A metal with a share of the trapped electrons at an O vacancy holding one H (charge -1; with two electrons trapped on metals) in amorphous multicomponent oxide with In, Ga and Zn cations in a mole ratio of 1:3:6 was studied in r2SCAN (remark: such values missed their lab check; a learned potential made the glass; most sites may ionize in a larger cell; some sites include a lasting rearrangement of the glass; most sites are probably less stable than at charge +1), where its mean absolute ⁶⁷Zn quadrupolar coupling constant C_Q over 21 sites where that atom is Zn equals 25.7 MHz, its minimum absolute nuclear quadrupole coupling constant C_Q of zinc-67 among 21 sites where that atom is zinc equals 8.0 MHz, its largest absolute ⁶⁷Zn quadrupole coupling constant C_Q among 21 sites occupied by Zn equals 49.9 MHz and its 1σ spread in the magnitude of C_Q(⁶⁷Zn) across 21 Zn sites equals 10.8 MHz. The nearest metal to an H on metal at an O vacancy holding one H (charge +1) in amorphous multicomponent oxide with In, Ga and Zn cations in a mole ratio of 2:1:3 was studied in LAK on r2SCAN geometries (remark: such values missed their lab check; a learned potential made the glass; some sites include a lasting rearrangement of the glass), where its mean absolute ⁶⁷Zn quadrupolar coupling constant C_Q over 10 sites where that atom is Zn equals 19.7 MHz, its minimum absolute nuclear quadrupole coupling constant C_Q of zinc-67 among 10 sites where that atom is zinc equals 9.3 MHz, its largest absolute ⁶⁷Zn quadrupole coupling constant C_Q among 10 sites occupied by Zn equals 29.4 MHz and its 1σ spread in the magnitude of C_Q(⁶⁷Zn) across 10 Zn sites equals 6.9 MHz. Within LAK on r2SCAN geometries, the nearest metal to an H on metal at an O vacancy holding one H (charge -1; with two electrons trapped on metals) in amorphous In-Ga-Zn oxide (In:Ga:Zn = 2:3:1) (remark: such values missed their lab check; a learned potential made the glass; some sites may ionize in a larger cell; some sites include a lasting rearrangement of the glass; most sites are probably less stable than at charge +1) is found to have a mean absolute ⁶⁷Zn quadrupolar coupling constant C_Q over 4 sites where that atom is Zn of 30.8 MHz, a minimum absolute nuclear quadrupole coupling constant C_Q of zinc-67 among 4 sites where that atom is zinc of 18.1 MHz, a largest absolute ⁶⁷Zn quadrupole coupling constant C_Q among 4 sites occupied by Zn of 49.7 MHz and a 1σ spread in the magnitude of C_Q(⁶⁷Zn) across 4 Zn sites of 15.5 MHz.